We ran HISS on V_O near the a-Al₂O₃/a-In₃GaZn₂O₈ interface (0.6 Å into the amorphous In3GaZn2O8 from interface 2, total charge +2, reaction: H in the O vacancy + H on a nearby anion → the vacancy + H2) (remark: one path at one site in one model; the reactants have a lower arrangement; not checked against measurements) and found that its forward energy barrier is 1.30 eV.
We ran rev-vdW-DF2 on Re_Hf in free-standing monolayer 1T-HfS₂ (remark: such values missed their lab check) and found that its E(0/-) - E_VBM is 1.05 eV, its E_CBM - E(0/-) is 0.17 eV, its Fermi-level position of the 0/-1 charge-state transition, with the vacuum level as zero is -5.47 eV, its E(-/2-) - E_VBM is 1.49 eV, its E_CBM - E(-/2-) is -0.27 eV and its Fermi-level position of the -1/-2 charge-state transition, with the vacuum level as zero is -5.03 eV.
We ran transition-state theory on optB88-vdW//r²SCAN+rVV10 on the reaction O-H* + Ru(EtCp)2 → O-Ru(EtCp)* + EtCpH (Ru(EtCp)2 = bis(ethylcyclopentadienyl)ruthenium) at a full inhibitor layer of aniline (bound by aniline + OH* → C6H6N* + H2O; 4.5 per nm²), less one molecule per cell, on OH-terminated amorphous Al₂O₃ (7.2 OH nm⁻²) (surface cell area 1.11 nm², p = 10 Pa) (remark: not checked against measurements; a surface atom is drawn up, over an unknown barrier; crowded by its periodic images; from a constrained structure, not a true saddle; one patch of a glass that a learned potential made; the final products' energy is unknown; the slab has a lower form; with estimated vibrations) and found that its base-10 logarithm of the per-site net rate in s⁻¹ at 150 °C, assuming no competing reactions is -44.3, its base-10 logarithm of the per-site net rate in s⁻¹ at 250 °C, assuming no competing reactions is -36.3 and its base-10 logarithm of the per-site net rate in s⁻¹ at 350 °C, assuming no competing reactions is -30.9.
We ran r²SCAN-D4//ωB97X-D3(BJ) on the gas-phase ion-pair formation e⁻ + AuMe(C2H4) → AuMe⁻ + C2H4⁺ + e⁻ (remark: not checked against measurements) and found that its thermochemical onset at 0 K is 10.80 eV.